LAK on r²SCAN geometries run on amorphous In-Ga-Zn oxide (In:Ga:Zn = 3:1:2), O atom (bonded to 1 Ga and 3 Zn at 1.86 to 2.02 Å), defect-free, quenched sample 5 (remark: such values missed their lab check; a learned potential made the glass) finished: C_Q(¹⁷O) = -2.14 MHz
RPBE//rev-vdW-DF2 run on reaction HCl* → Cl* + H* on Si-terminated tetragonal MoSi2(112) precovered with 4.8 Si per nm², slab cell with a surface area of 1.24 nm² (remark: an adsorbed state may be short-lived) finished: reverse activation barrier from the separately adsorbed products = 1.69 eV
r²SCAN+rVV10 run on B- and P-doped silica glass with B:P:Si = 3:2:14 (simulated as Si₂₈B₆P₄O₇₅), reaction P-O + H2O → P-OH + H-O of one molecule with one P-O bond, minimum from a search over such bonds (remark: barely checked against measurements; the glass is a bond-switching model; probably about 0.2 eV too low, to judge by coupled cluster on molecules; a higher saddle may lie on the way; the H passes by way of another atom) finished: reaction barrier measured from the free molecule and the empty glass = 0.67 eV
rev-vdW-DF2 run on supported Re_6 cluster on a graphene sheet, best structure from the search, no reaction with the substrate (remark: the same calculation in r2SCAN+rVV10 missed its lab check) finished: Eb/n relative to isolated adatoms (positive = attractive) = 4.54 eV, energy cost of splitting off one atom as an isolated adatom = 6.39 eV, energy per atom above the bulk-metal reference = 3.35 eV, cluster binding energy per atom with respect to atoms in vacuum (> 0 if bound) = 4.73 eV, energy required to break up into separate 4- and 2-atom clusters on the surface = 6.84 eV, energy required to break up into separate 3- and 3-atom clusters on the surface = 7.77 eV
transition-state theory on r²SCAN+rVV10 run on clean W(110), tetrakis(dimethylamido)hafnium adsorbed on a full inhibitor layer of benzaldehyde (bound by benzaldehyde → C7H5O* + ½ H2; 2.0 per nm²), less one molecule per cell,, in-plane cell area 1.48 nm² (remark: not checked against measurements; with estimated vibrations) finished: Arrhenius activation energy for molecular desorption (250 °C) = 2.57 eV, log10(A_des / s⁻¹) for molecular desorption at 250 °C = 23.7, log10(k_des/s⁻¹) for molecular desorption at 150 °C = -7.0, log10(k_des/s⁻¹) for molecular desorption at 250 °C = -1.1, log10(k_des/s⁻¹) for molecular desorption at 350 °C = 2.9
rev-vdW-DF2//r²SCAN+rVV10 run on α-cristobalite SiO₂(101) surface with a single-silanol density of 4.9 nm⁻², reaction O-Hf(NEt2)3* + O → O-Hf(NEt2)2(NEtCHMe)* + OH (hydrogen abstraction by a radical; following O-H* + Hf(NEt2)4 → O-Hf(NEt2)3* + HNEt2; the grafted Hf is bonded to one O and one OH of the surface), in-plane supercell area 1.63 nm² (remark: not checked against measurements) finished: reaction energy from separated reactants to separated products = -0.85 eV
r2SCAN run on α-Al2O3 (space group R-3c), interstitial Rh, net spin 1 μB at charge 0 and 0 μB at charge -1 (remark: one vibration describes it poorly; such values missed their lab check) finished: electron–phonon coupling strength (Huang–Rhys factor) in charge state 0, from the geometry of charge state -1 = 76, ħω_eff, charge state q = 0, along the 0/-1 configuration coordinate = 21 meV, electron–phonon coupling strength (Huang–Rhys factor) in charge state -1, from the geometry of charge state 0 = 60, ħω_eff, charge state q = -1, along the 0/-1 configuration coordinate = 26 meV, photoluminescence linewidth at 0 K for recombination of a valence-band hole with the defect in charge state -1 = 0.55 eV
r²SCAN+rVV10 run on CF4 adsorbed on Si(100)-(2×1), with one NH2 and one H on each dimer, and every NH2 on the same side of the row, coverage 0.85 per nm², intact (remark: not checked against measurements) finished: electronic adsorption energy ΔE_ads, exothermic negative = -0.18 eV
RPBE//r²SCAN+rVV10 run on OH-terminated a-InGaZnO₄, 6.9 OH/nm², etch step *Ga + *OH + HCl(g) → *Ga-Cl + H2O(g) (HCl turning OH into H2O, with its Cl going to Ga), 1.16 nm² slab cell (remark: not checked against measurements; one patch of a glass that a learned potential made; the surface is metastable, as it has a lower form) finished: initial-state adsorption energy E_ads (negative values indicate binding) = -0.04 eV, reaction energy from the separated reactants to the separated products = -0.83 eV, energy of the adsorbed products relative to the separated reactants, before desorption = -0.84 eV, product desorption energy = 0.01 eV
HSE06 on r²SCAN geometries run on amorphous In-Zn oxide (In:Zn = 1:2), In atom (bonded to 5 O; to 6 O without the defect; 3.17 Å from the defect) at an O vacancy holding one H (charge +1; as H on metal; the missing O was bonded to 3 In and 1 Zn; nearest metals Zn at 2.1 Å, In at 2.1 Å, In at 2.6 Å, In at 3.1 Å and In at 3.2 Å) (remark: such values missed their lab check, which had only other elements; a learned potential made the glass) finished: ¹¹⁵In quadrupole coupling C_Q (eQV_zz/h) = 279 MHz
r²SCAN-D4//ωB97X-D3(BJ) run on ion-pair production in the gas phase (e + TiCl₃(NH₂) → TiCl₂(NH₂)⁺ + Cl⁻ + e) (remark: not checked against measurements) finished: 0 K thermochemical threshold energy = 8.54 eV
r²SCAN+rVV10 run on a free-standing (011) film of 8 cation layers cut from polar orthorhombic (Pca21) Hf0.5Zr0.5O2, polar axis c, Hf and Zr in alternate planes, with 1 × (O²⁻ added on the positive face and O²⁻ taken off on the negative face) per 37 Å² cell (remark: the same calculation in HSE06 missed its lab check; it may have no barrier to the lower form; only metastable; the k-mesh can miss a band edge) finished: ionization energy from the bulk VBM at the positive polar surface = 7.23 eV, ionisation energy I from bulk Ev at the surface with negative bound charge = 5.77 eV
r²SCAN + Boltzmann transport with a constant mean free path run on Ca₂Pt₂Cd (space group Immm), r2SCAN-optimized geometry with lattice parameters a < b < c (remark: this method missed its lab check) finished: apparent carrier density 1/(e·abs(⟨RH⟩)) at 295 K = 4.34 ×10²² cm⁻³, ratio of Hall mobility to mean free path (in nm) at 295 K = 0.985 cm² V⁻¹ s⁻¹
r2SCAN run on a-SiO₂/a-InGaZnO₄ interface with a nearby oxygen vacancy, 5.9 Å into the amorphous SiO2 from interface 2, total charge 0, reaction: Si-Si + H2O → Si-OH + H-Si (remark: one path at one site in one model; not checked against measurements) finished: forward reaction barrier = 1.87 eV, energy of the transition state relative to the final state = 1.85 eV, total-energy change from initial to final state = 0.02 eV
r²SCAN+rVV10 run on O(2×2)/Ru(0001) surface with hcp-site O at 1/4 ML coverage, Ti atom (in Cl3Ti; bonded to 3 Cl, and to 2 O and Ru of the surface) of reacted TiCl4 (split into Cl3Ti (on O and Ru) and Cl (on Ru)), at a coverage of 0.99/nm² (remark: other products may be lower) finished: shortest Ti-Cl bond distance = 2.21 Å, distance from Ti to its farthest bonded Cl neighbor = 2.47 Å, shortest Ti–O bond length to the surface = 1.83 Å, distance from Ti to the farthest surface O atom bonded to it = 1.89 Å, d(Ti–Ru_surf) = 2.67 Å, Δz above the uppermost heavy atom of the adsorbate-free surface = 1.4 Å
r²SCAN+rVV10 run on H-terminated Si(001)-(2×1) with one subsurface P atom directly below the reaction site, reaction Si2H6(g) + H* → SiH3* + SiH4(g) (exchange with a surface group; the molecule's Si atom gives one of its own H atoms to the leaving group, and takes the surface's) at a surface Si atom, in-plane supercell area 2.36 nm² finished: R(Si-Si) in the transition-state geometry, new bond = 3.10 Å, distance between Si and H at the transition state, the shorter of two bonds the reaction forms = 1.57 Å, TS bond distance Si-H, longer of the two bonds formed in the reaction = 2.19 Å, transition-state interatomic distance of the Si–Si bond broken in the reaction = 2.59 Å, R(Si-H) in the transition-state geometry, shorter of the two bonds broken = 1.51 Å, transition-state interatomic distance of the Si–H bond broken in the reaction, larger of two values = 1.82 Å
HSE06 on r²SCAN geometries run on amorphous In-Ga-Zn oxide (In:Ga:Zn = 2:1:2), O atom (bonded to 1 In, 1 Ga and 2 Zn; 1.99 Å from the defect) at an O vacancy (charge +2; the missing O was bonded to 2 In, 1 Ga and 1 Zn; nearest metals Zn at 2.0 Å, Ga at 2.4 Å, In at 2.4 Å, In at 2.4 Å and Zn at 3.2 Å) (remark: such values missed their lab check; a learned potential made the glass; includes a lasting rearrangement of the glass) finished: C_Q(¹⁷O) = -2.17 MHz
optB88-vdW//r²SCAN+rVV10 run on amorphous MoO3 with 4.1 OH per nm² (a model of molybdenum's native oxide), full inhibitor layer of ethanol (bound by EtOH + OH* → C2H5O* + H2O), 1.46 nm² cell, 3.4 molecules per nm² (remark: r2SCAN+rVV10 missed its lab check on layers' densities and losses; one patch of a glass that a learned potential made) finished: mean ΔE_rxn per molecule = -0.21 eV, reaction energy for refilling the vacancy left by the most weakly bound molecule = -0.18 eV
ωB97M-V//r²SCAN+rVV10 run on HfF₄(100) slab, reaction HfCl2* + 2 F* → Hf vacancy + HfF2Cl2(g) at a top Hf atom (originally bonded to 6 F), 1.52 nm² slab cell (remark: not checked against measurements; a state may be metastable) finished: energy change on desorption of the etch product = 3.52 eV
CCSD(T)//ωB97X-D3(BJ) run on gas-phase ion-pair formation e⁻ + InMe2I → InMeI⁺ + CH3⁻ + e⁻ (remark: not checked against measurements) finished: 0 K thermochemical threshold energy = 9.24 eV
transition-state theory on r²SCAN+rVV10 run on amorphous HfO₂ film surface with an areal OH density of 6.7/nm², reaction Ru(dmpd)2 → Ru(dmpd)* + dmpd* (Ru(dmpd)2 = bis(2,4-dimethylpentadienyl)ruthenium), supercell area 1.19 nm², p_gas = 10 Pa (remark: this method missed its lab check on sticking probabilities; a lower path may exist; crowded by its periodic images; one patch of a glass that a learned potential made; other bonds change too; the product can fall back, so it assumes a further step that takes 1 s; the saddle may be that of another motion; with estimated vibrations) finished: log10 of the net rate per site in s⁻¹ at 150 °C, for this reaction in the absence of competing ones = -30.5, log10 of the net rate per site in s⁻¹ at 250 °C, for this reaction in the absence of competing ones = -25.4, log10 of the net rate per site in s⁻¹ at 350 °C, for this reaction in the absence of competing ones = -23.6, log10 of the net rate per site in s⁻¹ at 450 °C, for this reaction in the absence of competing ones = -22.3
vdW-DF2 run on GeH4 adsorbed on bare CoSi2(111), ending in a Si-Co-Si trilayer, coverage 0.91 per nm², intact (remark: not checked against measurements; at best metastable, as a reacted form is lower in r2SCAN+rVV10) finished: electronic adsorption energy ΔE_ads, exothermic negative = -0.19 eV
r2SCAN run on amorphous indium gallium zinc oxide with an atomic ratio of In:Ga:Zn = 5:1:6, O atom (bonded to 4 In; 3.48 Å from the defect) at an O vacancy holding one H (charge -1; as H on metal; the missing O was bonded to 1 In, 1 Ga and 1 Zn; nearest metals Ga at 1.8 Å, Zn at 2.1 Å, In at 2.7 Å, In at 3.0 Å and Zn at 3.0 Å) (remark: not checked against measurements; a learned potential made the glass; it may ionize in a larger cell; metals trap two of the electrons, and in HSE06 such forms are almost never as stable as charge +1; includes a lasting rearrangement of the glass; without the cell's charged background, about 0.2 eV higher per unit of positive charge; with the core hole its sign may differ) finished: initial-state ΔBE(O 1s) vs. the O mean in the defect-free film = -0.20 eV, initial-state ΔBE(O 1s) vs. the same atom without the defect = -0.03 eV
r²SCAN with spin–orbit coupling + Boltzmann transport with a constant mean free path run on LaNiSn (space group Pnma), r2SCAN structure, axes b < c < a (remark: the same calculation in r2SCAN missed its lab check) finished: ordinary low-field Hall coefficient RH for B ∥ a at 295 K (negative for electrons) = 5.03 ×10⁻¹⁰ m³/C, weak-field ordinary Hall coefficient at 295 K with the magnetic field along the b axis = 3.89 ×10⁻¹⁰ m³/C, initial slope dρ_H/dB of the ordinary Hall resistivity at 295 K for B ∥ c (negative if electron-like) = 0.165 ×10⁻¹⁰ m³/C, low-field ordinary Hall constant at 295 K, averaged over field directions (positive if hole-like) = 3.03 ×10⁻¹⁰ m³/C
r²SCAN+rVV10//rev-vdW-DF2 run on (001) CuAl₂ surface (space group I4/mcm), outer planes as cut: Cu2/Al4/Cu2/Al4 at depths of 0.0/1.2/2.4/3.7 Å, axes: 6.0 × 6.0 × 4.9 Å (remark: not checked against measurements; in this method the crystal is unstable against its neighbouring phases) finished: surface energy per unit area (at mid-range chemical potentials) = 2.17 J m-2
r²SCAN + a Boltzmann size-effect model run on Pt2Mo-type VNi₂ (space group Immm), monocrystalline with (100) top facet, current flow in the plane of that facet and normal to [010], zero surface specularity (remark: not checked against measurements; its bulk resistivity comes from a calculation that missed its lab check) finished: 295 K resistivity of a square nanowire, 5 nm × 5 nm cross-section = 104 μΩ cm, 295 K resistivity of a square nanowire, 10 nm × 10 nm cross-section = 72.7 μΩ cm, 295 K resistivity of a square nanowire, 20 nm × 20 nm cross-section = 57.3 μΩ cm
ωB97M-V//ωB97X-D3(BJ) run on the gas-phase dissociation AsF2Cl⁻ → AsFCl⁻ + F (remark: not checked against measurements) finished: ΔE_diss(0 K) = 4.50 eV
ωB97X-D3(BJ) run on gaseous MnOF2, name: difluorooxomanganese finished: ZPVE = 0.194 eV
PBE0-D3(BJ)//ωB97X-D3(BJ) run on gas-phase conversion of Al(CH₃)₃ to Al(NH₂NH)(CH₃)₂ via protonolysis by N₂H₄ with release of CH₄ finished: heat of reaction ΔH at 298 K = -98.3 kJ mol⁻¹
ωB97M-V//r²SCAN+rVV10 run on amorphous TiO₂ with 4.1 OH per nm², carrying the product of O-H* + MoOF₄ → O-MoOF₃* + HF, H2 adsorbed, in-plane cell area 1.46 nm² (remark: not checked against measurements; one patch of a glass that a learned potential made; the reference surface relaxed to a lower form) finished: molecular adsorption energy, E(surface + molecule) − E(surface) − E(molecule) = -0.15 eV
DD-RSH-CAM run on InAl7N8 (space group Cm), Hf on Al's site, an ordered alloy, on the 4b site with 4 N neighbours at a mean 1.89 Å (remark: a lower state may be missing; a further charge may be stable; this method missed its lab check) finished: max. stable charge state q = 1 e, lowest stable charge state = 0.00 e
r²SCAN ΔSCF run on α-GaN, B–H complex (B(Ga)–Hᵢ), charge +1, atom: B with 3 N at 1.52 Å, part of the defect (remark: such values missed their lab check, which had only other elements) finished: B 1s core-level shift with respect to B_Ga in the 0 charge state = 0.34 eV, B 1s initial-state CLS vs. B_Ga (q = 0) = 0.31 eV, final-state relaxation contribution to the B 1s BE shift (reference: B on the Ga sublattice at charge 0) = 0.03 eV